* Rb$_2$PbSi$_3$O$_9$ (P6$_3$/m): r2SCAN meta-GGA volume 14.9 Å³/atom
* MgHf8 (I4/mmm): r2SCAN meta-GGA unscreened plasma energy of free electrons 2.67 eV, least unscreened plasma energy over polarisations 2.35 eV, lowest plasmon 16.50 eV, plasmonic quality −ε1/ε2 at 633 nm 0.25, sunlight absorbed by an opaque piece 39 %, daylight through a 10 nm film 26 %